Cu2ZnSi in R3m, No. 160 | DFT (r2SCAN) | Cu 3d electron count per atom (filled states): 9.7 | centroid of the occupied Cu 3d PDOS (E_F = 0): -3.79 eV | Zn 3d electron count per atom (filled states): 10 | centroid of the occupied Zn 3d PDOS (E_F = 0): -7.88 eV | Si 3p electron count per atom (filled states): 3.0 | centroid of the occupied Si 3p PDOS (E_F = 0): -5.27 eV
YHfSb in P4/nmm | r²SCAN+rVV10 (remark: metallic, and in good metals electrons carry most of the heat) | r²SCAN Wiedemann-Franz electronic thermal conductivity κ_el at room temperature: 19 W/mK | bulk modulus divided by modulus of rigidity: 1.97 | longitudinal speed of sound: 4.26 km/s | transverse wave speed c_T: 2.34 km/s | average sound speed v_avg: 2.61 km/s | θ_Debye: 267 K | κ_ph,min: 0.59 W/mK